Simulation summary

amorphous 4:2:3 indium-gallium-zinc oxide, O atom (bonded to 2 In and 2 Zn at 1.91 to 2.26 Å), sample 5, generated by quenching, no defect introduced
functional: HSE06 on r²SCAN geometries
remark: such values missed their lab check; a learned potential made the glass
oxygen-17 quadrupolar coupling C_Q: 2.09 MHz

amorphous 10:1:1 indium-gallium-zinc oxide, O atom (bonded to 4 In; 3.93 Å from the defect) at an O vacancy (charge 0; the missing O was bonded to 4 In; nearest metals In at 2.0 Å, In at 2.0 Å, In at 2.5 Å, In at 3.0 Å and Zn at 3.4 Å)
functional: HSE06 on r²SCAN geometries
remark: such values missed their lab check; a learned potential made the glass; it may ionize in a larger cell
oxygen-17 quadrupolar coupling C_Q: -2.13 MHz

low-density non-crystalline InGaZnO₄ (mass density 5.53 g/cm³), O atom (bonded to 2 In and 2 Zn; 2.71 Å from the defect) at interstitial H (charge -1; as H on metal; nearest metals Ga at 1.6 Å, In at 2.5 Å, In at 2.5 Å, Zn at 2.6 Å and Ga at 2.6 Å)
functional: LAK on r²SCAN geometries
remark: such values missed their lab check; a learned potential made the glass; usually not the lowest form at this charge
oxygen-17 quadrupolar coupling C_Q: -1.53 MHz

amorphous 1:3:6 indium-gallium-zinc oxide, O atom (bonded to 1 Ga and 3 Zn; 3.04 Å from the defect) at an O vacancy holding one H (charge -1; as H on metal; the missing O was bonded to 2 Ga and 2 Zn; nearest metals Ga at 1.8 Å, Ga at 2.2 Å, Zn at 2.4 Å, Zn at 2.6 Å and Zn at 2.9 Å)
functional: DFT (r2SCAN)
remark: such values missed their lab check; a learned potential made the glass; metals trap two of the electrons, and in HSE06 such forms are almost never as stable as charge +1
oxygen-17 quadrupolar coupling C_Q: -2.56 MHz
EFG tensor asymmetry: 0.66

amorphous form of Ga₂O₃, O atom (bonded to 3 Ga; 3.11 Å from the defect) at an O vacancy holding two H (charge +2; as one H on metal and a hydroxyl; the missing O was bonded to 3 Ga; nearest metals Ga at 1.8 Å, Ga at 1.8 Å, Ga at 2.6 Å, Ga at 3.1 Å and Ga at 3.5 Å)
functional: DFT (r2SCAN)
remark: such values missed their lab check; a learned potential made the glass
oxygen-17 quadrupolar coupling C_Q: 5.24 MHz
EFG tensor asymmetry: 0.53

amorphous In-Zn-O with In:Zn = 1:1, O atom (bonded to 2 In and 2 Zn; 3.08 Å from the defect) at an O vacancy holding two H (charge +2; as one H on metal and a hydroxyl; the missing O was bonded to 2 In and 1 Zn; nearest metals Zn at 1.9 Å, In at 2.0 Å, In at 2.3 Å, In at 3.2 Å and In at 3.4 Å)
functional: HSE06 on r²SCAN geometries
remark: such values missed their lab check; a learned potential made the glass
oxygen-17 quadrupolar coupling C_Q: -3.17 MHz

amorphous 2:2:1 indium-gallium-zinc oxide, O atom (bonded to 1 In, 2 Ga and 1 Zn at 1.89 to 2.24 Å), sample 7, generated by quenching, no defect introduced
functional: HSE06 on r²SCAN geometries
remark: such values missed their lab check; a learned potential made the glass
oxygen-17 quadrupolar coupling C_Q: 1.72 MHz

amorphous In-Ga-Zn oxide (In:Ga:Zn = 1:3:2), O atom (bonded to 4 Zn at 1.93 to 2.05 Å), defect-free, quenched sample 2
functional: LAK on r²SCAN geometries
remark: such values missed their lab check; a learned potential made the glass
oxygen-17 quadrupolar coupling C_Q: -1.88 MHz

amorphous In-Zn-O with In:Zn = 1:3, O atom (bonded to 1 In and 3 Zn; 3.94 Å from the defect) at an O vacancy holding one H (charge +1; as H on metal; the missing O was bonded to 1 In and 3 Zn; nearest metals Zn at 1.9 Å, In at 2.1 Å, Zn at 2.3 Å, Zn at 2.8 Å and Zn at 3.2 Å)
functional: HSE06 on r²SCAN geometries
remark: such values missed their lab check; a learned potential made the glass
oxygen-17 quadrupolar coupling C_Q: 3.05 MHz

amorphous 3:1:2 indium-gallium-zinc oxide, O atom (bonded to 3 In and 1 Zn; to 3 In without the defect; 2.92 Å from the defect) at interstitial H (charge -1; as a hydroxyl; nearest metals Ga at 2.4 Å, In at 2.6 Å, Zn at 2.7 Å, In at 2.7 Å and In at 2.9 Å)
functional: HSE06 on r²SCAN geometries
remark: such values missed their lab check; a learned potential made the glass; metals trap two of the electrons, and in HSE06 such forms are almost never as stable as charge +1; includes a lasting rearrangement of the glass
oxygen-17 quadrupolar coupling C_Q: 2.74 MHz

amorphous In-Ga-Zn oxide (In:Ga:Zn = 2:1:2), O atom (bonded to 3 In and 1 Zn; 3.00 Å from the defect) at an O vacancy (charge +2; the missing O was bonded to 2 In, 1 Ga and 1 Zn; nearest metals Zn at 2.0 Å, Ga at 2.4 Å, In at 2.4 Å, In at 2.4 Å and Zn at 3.2 Å)
functional: DFT (r2SCAN)
remark: such values missed their lab check; a learned potential made the glass; includes a lasting rearrangement of the glass
oxygen-17 quadrupolar coupling C_Q: 2.83 MHz
EFG tensor asymmetry: 0.68

amorphous 5:1:6 indium-gallium-zinc oxide, O atom (bonded to 2 In and 1 Zn at 1.95 to 2.14 Å), sample 2, generated by quenching, no defect introduced
functional: LAK on r²SCAN geometries
remark: such values missed their lab check; a learned potential made the glass
oxygen-17 quadrupolar coupling C_Q: 4.34 MHz

amorphous In-Ga-Zn oxide (In:Ga:Zn = 2:1:3), O atom (bonded to 1 In and 2 Zn; 2.87 Å from the defect) at an O vacancy holding two H (charge +2; as one H on metal and a hydroxyl; the missing O was bonded to 1 In and 2 Zn; nearest metals Zn at 1.9 Å, In at 2.2 Å, Zn at 2.4 Å, In at 3.1 Å and Zn at 3.6 Å)
functional: LAK on r²SCAN geometries
remark: such values missed their lab check; a learned potential made the glass; the sign means little, as η is near 1
oxygen-17 quadrupolar coupling C_Q: 2.07 MHz

amorphous In2O3, O atom (bonded to 4 In at 2.06 to 2.41 Å), defect-free, quenched sample 1
functional: DFT (r2SCAN)
remark: such values missed their lab check; a learned potential made the glass
oxygen-17 quadrupolar coupling C_Q: -1.76 MHz
EFG tensor asymmetry: 0.71

amorphous Ga-Zn-O with Ga:Zn = 2:1, O atom (bonded to 2 Ga and 1 Zn; to 1 Ga and 2 Zn without the defect; 2.89 Å from the defect) at interstitial H (charge -1; as a hydroxyl; nearest metals Zn at 2.6 Å, Zn at 2.6 Å, Zn at 2.6 Å, Zn at 2.7 Å and Zn at 2.7 Å)
functional: LAK on r²SCAN geometries
remark: such values missed their lab check; a learned potential made the glass; metals trap two of the electrons, and in HSE06 such forms are almost never as stable as charge +1; includes a lasting rearrangement of the glass
oxygen-17 quadrupolar coupling C_Q: 4.82 MHz

amorphous In-Zn-O with In:Zn = 2:1, O atom (neighbours Zn at 1.92 Å (which has 4 O), In at 2.07 Å (5 O), In at 2.10 Å (6 O), In at 2.42 Å (6 O); 1.86 Å from the defect) at an O vacancy (charge +2; the missing O was bonded to 3 In and 1 Zn; nearest metals Zn at 1.9 Å, In at 2.3 Å, In at 2.6 Å, In at 2.7 Å and In at 3.2 Å)
functional: HSE06 on r²SCAN geometries
remark: such values missed their lab check; a learned potential made the glass
oxygen-17 quadrupolar coupling C_Q: -1.57 MHz
EFG tensor asymmetry: 0.56

amorphous In-Zn-O with In:Zn = 5:1, O atom (bonded to 4 In; 3.12 Å from the defect) at interstitial H (charge -1; as a hydroxyl; nearest metals In at 2.5 Å, In at 2.6 Å, In at 2.6 Å, In at 2.7 Å and In at 3.0 Å)
functional: HSE06 on r²SCAN geometries
remark: such values missed their lab check; a learned potential made the glass; it may ionize in a larger cell; metals trap two of the electrons, and in HSE06 such forms are almost never as stable as charge +1; includes a lasting rearrangement of the glass
oxygen-17 quadrupolar coupling C_Q: 4.06 MHz

amorphous Ga-Zn oxide (Ga:Zn = 1:1), O atom (bonded to 2 Ga and 1 Zn; 3.77 Å from the defect) at an O vacancy (charge +2; the missing O was bonded to 1 Ga and 3 Zn; nearest metals Ga at 2.1 Å, Zn at 2.2 Å, Zn at 2.2 Å, Zn at 2.2 Å and Ga at 3.0 Å)
functional: LAK on r²SCAN geometries
remark: such values missed their lab check; a learned potential made the glass; includes a lasting rearrangement of the glass; the sign means little, as η is near 1
oxygen-17 quadrupolar coupling C_Q: 5.35 MHz

amorphous In-Ga-Zn oxide (In:Ga:Zn = 3:2:1), O atom (bonded to 1 In and 2 Ga; 3.66 Å from the defect) at an O vacancy (charge 0; the missing O was bonded to 2 In and 1 Ga; nearest metals In at 1.8 Å, In at 2.3 Å, Ga at 2.6 Å, Ga at 3.0 Å and Ga at 3.3 Å)
functional: HSE06 on r²SCAN geometries
remark: such values missed their lab check; a learned potential made the glass; it may ionize in a larger cell
oxygen-17 quadrupolar coupling C_Q: 5.08 MHz

amorphous In-Ga oxide (In:Ga = 1:5), O atom (bonded to 3 Ga at 1.83 to 1.90 Å), defect-free, quenched sample 2
functional: DFT (r2SCAN)
remark: such values missed their lab check; a learned potential made the glass
oxygen-17 quadrupolar coupling C_Q: 5.65 MHz
EFG tensor asymmetry: 0.35

amorphous In-Ga-O with In:Ga = 3:1, O atom (bonded to 4 In at 2.08 to 2.54 Å), sample 4, generated by quenching, no defect introduced
functional: LAK on r²SCAN geometries
remark: such values missed their lab check; a learned potential made the glass
oxygen-17 quadrupolar coupling C_Q: -1.87 MHz

amorphous 1:1:2 indium-gallium-zinc oxide, O atom (bonded to 1 Ga and 2 Zn; 3.70 Å from the defect) at an O vacancy (charge +2; the missing O was bonded to 1 In, 1 Ga and 2 Zn; nearest metals Zn at 2.4 Å, Zn at 2.4 Å, Ga at 2.6 Å, Zn at 3.3 Å and Ga at 3.4 Å)
functional: LAK on r²SCAN geometries
remark: such values missed their lab check; a learned potential made the glass; includes a lasting rearrangement of the glass
oxygen-17 quadrupolar coupling C_Q: 4.28 MHz

amorphous 4:1:1 indium-gallium-zinc oxide, O atom (bonded to 4 In at 2.09 to 2.36 Å), sample 3, generated by quenching, no defect introduced
functional: LAK on r²SCAN geometries
remark: such values missed their lab check; a learned potential made the glass
oxygen-17 quadrupolar coupling C_Q: 2.28 MHz

amorphous In-Ga-Zn oxide (In:Ga:Zn = 1:1:4), O atom (bonded to 2 In, 1 Ga and 1 Zn; 3.95 Å from the defect) at interstitial H (charge -1; as H on metal; nearest metals Zn at 1.7 Å, In at 1.8 Å, Zn at 2.6 Å, Ga at 3.2 Å and Zn at 3.2 Å)
functional: HSE06 on r²SCAN geometries
remark: such values missed their lab check; a learned potential made the glass; usually not the lowest form at this charge
oxygen-17 quadrupolar coupling C_Q: -2.28 MHz